Calculated properties

Task: estimate the ωB97M-V//ωB97X-D3(BJ) result for the gas-phase dissociative electron attachment e⁻ + InCl2(hfac) → InCl2⁻ + hfac (hfac: hexafluoroacetylacetonato) (remark: not checked against measurements).
Answer: thermochemical threshold energy at 0 K 0.48 eV

Q: What does PBE0-D3(BJ)//ωB97X-D3(BJ) give for the gas-phase dissociative ionization e⁻ + AlMe2(NC4H8) → AlMe2 + NC4H8⁺ (rearranged) + 2 e⁻ (ligand: pyrrolidino) (remark: not checked against measurements)?
A: The thermochemical threshold energy at 0 K is 9.09 eV.

Q: What does CCSD(T)//ωB97X-D3(BJ) give for the gas-phase ion-pair formation e⁻ + LaH(OEt)2 → La(OEt)2⁺ + H⁻ + e⁻ (remark: not checked against measurements)?
A: The thermochemical threshold energy at 0 K is 6.78 eV.

Task: estimate the B2GP-PLYP-D3(BJ)//ωB97X-D3(BJ) result for dissociative electron capture by Y(NCO)3 in the gas phase giving Y(NCO)2 + NCO⁻ (remark: not checked against measurements).
Answer: thermochemical threshold energy at 0 K 1.79 eV

Task: estimate the B2GP-PLYP-D3(BJ)//ωB97X-D3(BJ) result for the gas-phase ion-pair formation e⁻ + V(OH)(OEt)3 → V(OEt)3⁺ + OH⁻ + e⁻ (remark: not checked against measurements).
Answer: thermochemical threshold energy at 0 K 8.44 eV

Task: estimate the PBE0-D3(BJ)//ωB97X-D3(BJ) result for the gas-phase dissociative electron attachment e⁻ + Co(iPr-amd)2 → Co(iPr-amd) + iPr-amd⁻ (iPr-amd: N,N'-diisopropylacetamidinato) (remark: not checked against measurements).
Answer: thermochemical threshold energy at 0 K 2.45 eV

Q: What does PBE0-D3(BJ)//ωB97X-D3(BJ) give for the gas-phase dissociative electron attachment e⁻ + SeMe(tBu) → Se(tBu) + CH3⁻ (remark: not checked against measurements)?
A: The thermochemical threshold energy at 0 K is 2.71 eV.

Q: What does CCSD(T)//ωB97X-D3(BJ) give for the gas-phase dissociative ionization e⁻ + BMe2(dmae) → BMe(dmae) + CH3⁺ + 2 e⁻ (dmae: 2-dimethylaminoethoxo) (remark: not checked against measurements)?
A: The thermochemical threshold energy at 0 K is 13.92 eV.

Task: estimate the r2SCAN-D4//ωB97X-D3(BJ) result for the gas-phase dissociative electron attachment e⁻ + Pt(CO)2(NCMe) → Pt(CO)(NCMe)⁻ (rearranged) + CO (NCMe: acetonitrile) (remark: not checked against measurements).
Answer: thermochemical threshold energy at 0 K 0.21 eV

Q: What does PBE0-D3(BJ)//ωB97X-D3(BJ) give for the gas-phase dissociative ionization e⁻ + MnEt(CO)4 → MnEt(CO)3 + CO⁺ + 2 e⁻ (remark: not checked against measurements)?
A: The thermochemical threshold energy at 0 K is 15.50 eV.

Task: estimate the r2SCAN-D4//ωB97X-D3(BJ) result for the gas-phase dissociative ionization e⁻ + IrCp(CO)(NCMe) → IrCp(NCMe) + CO⁺ + 2 e⁻ (NCMe: acetonitrile) (remark: not checked against measurements).
Answer: thermochemical threshold energy at 0 K 15.82 eV

Q: What does B2GP-PLYP-D3(BJ)//ωB97X-D3(BJ) give for the gas-phase dissociative ionization e⁻ + AlMe2(hmds) → AlMe(hmds) + CH3⁺ + 2 e⁻ (hmds: bis(trimethylsilyl)amido) (remark: not checked against measurements)?
A: The thermochemical threshold energy at 0 K is 13.31 eV.

Q: What does r2SCAN-D4//ωB97X-D3(BJ) give for the gas-phase dissociative ionization e⁻ + TeCl(OSiMe3) → TeCl⁺ + OSiMe3 + 2 e⁻ (remark: not checked against measurements)?
A: The thermochemical threshold energy at 0 K is 11.46 eV.

Task: estimate the B2GP-PLYP-D3(BJ)//ωB97X-D3(BJ) result for the gas-phase dissociative ionization e⁻ + SbMe2(OiPr) → SbMe(OiPr) + CH3⁺ + 2 e⁻ (remark: not checked against measurements).
Answer: thermochemical threshold energy at 0 K 12.22 eV

Task: estimate the CCSD(T)//ωB97X-D3(BJ) result for the gas-phase DEA channel Co(SiH3)(CO)3 + e⁻ → Co(SiH3)(CO)2⁻ + CO (remark: not checked against measurements; some of this molecule's thresholds have a large triples correction; spin-contaminated).
Answer: thermochemical threshold energy at 0 K 0.14 eV

Task: estimate the CCSD(T)//ωB97X-D3(BJ) result for the gas-phase dissociative ionization e⁻ + FeCp(CO) → FeCp + CO⁺ + 2 e⁻ (remark: not checked against measurements; some of this molecule's thresholds have a large triples correction; a ground state's spin is unsure).
Answer: thermochemical threshold energy at 0 K 15.76 eV

Task: estimate the CCSD(T)//ωB97X-D3(BJ) result for the gas-phase dissociative ionization e⁻ + BMe(NMe2) → BMe + NMe2⁺ (rearranged) + 2 e⁻ (remark: not checked against measurements).
Answer: thermochemical threshold energy at 0 K 9.79 eV

Q: What does ωB97M-V//ωB97X-D3(BJ) give for the gas-phase dissociative electron attachment e⁻ + CoCp(C2Me2) → Co(C2Me2)⁻ + Cp (C2Me2: 2-butyne) (remark: not checked against measurements; a ground state's spin is unsure)?
A: The thermochemical threshold energy at 0 K is 3.64 eV.

Q: What does ωB97M-V//ωB97X-D3(BJ) give for the gas-phase dissociative electron attachment e⁻ + MnCp(C2H4)(CO)2 → MnCp(CO)2⁻ + C2H4 (remark: not checked against measurements; the double hybrid and the other functionals disagree)?
A: The thermochemical threshold energy at 0 K is -0.07 eV.

Q: What does CCSD(T)//ωB97X-D3(BJ) give for the gas-phase dissociative electron attachment e⁻ + LaCl3(NHMe2) → LaCl2(NHMe2)⁻ + Cl (remark: not checked against measurements; spin-contaminated)?
A: The thermochemical threshold energy at 0 K is 4.78 eV.

Q: What does PBE0-D3(BJ)//ωB97X-D3(BJ) give for the gas-phase dissociative ionization e⁻ + V(NtBu)H3 → VH3 + NtBu⁺ (rearranged) + 2 e⁻ (remark: not checked against measurements; the double hybrid and the other functionals disagree)?
A: The thermochemical threshold energy at 0 K is 9.88 eV.

Q: What does r2SCAN-D4//ωB97X-D3(BJ) give for the gas-phase dissociative electron attachment e⁻ + InCl2(iPr-amd) → InCl2⁻ + iPr-amd (iPr-amd: N,N'-diisopropylacetamidinato) (remark: not checked against measurements)?
A: The thermochemical threshold energy at 0 K is 0.22 eV.

Task: estimate the r2SCAN-D4//ωB97X-D3(BJ) result for the gas-phase dissociative ionization e⁻ + NbPhF4 → NbF4⁺ + Ph + 2 e⁻ (remark: not checked against measurements).
Answer: thermochemical threshold energy at 0 K 10.80 eV

Task: estimate the CCSD(T)//ωB97X-D3(BJ) result for the gas-phase dissociative ionization e⁻ + GaF3(NCMe) → GaF2(NCMe)⁺ + F + 2 e⁻ (NCMe: acetonitrile) (remark: not checked against measurements).
Answer: thermochemical threshold energy at 0 K 12.49 eV